Computed values

a freestanding (011)-oriented Hf0.5Zr0.5O2 thin film 8 cation layers thick, cut from the ferroelectric orthorhombic Pca2_1 phase (polar direction c, Hf/Zr/Hf/Zr plane sequence, each surface loses 3 O per 37 Å² cell and gains 2 F per O lost) was studied in r2SCAN+rVV10 (remark: not checked against measurements), where its (d_2,3 − d_bulk)/d_bulk for cation planes numbered from the +P face equals 8.4 %, its (d_3,4 − d_bulk)/d_bulk for cation planes numbered from the +P face equals 0.8 %, its (d_4,5 − d_bulk)/d_bulk for cation planes numbered from the +P face equals 2.0 %, its (d_5,6 − d_bulk)/d_bulk for cation planes numbered from the +P face equals -1.6 % and its (d_6,7 − d_bulk)/d_bulk for cation planes numbered from the +P face equals 9.9 %.